formula; method; shortest bond from adsorbate C to surface Ir [Å]; longest C-C bond length within the adsorbate [Å]; C-H bond length within the adsorbate [Å]; C-O bond length within the adsorbate [Å]; O-H bond length within the adsorbate [Å]
CH2C(C)OH adsorbed on Ir(100); rev-vdW-DF2; 2.02; 1.45; 1.09; 1.34; 0.99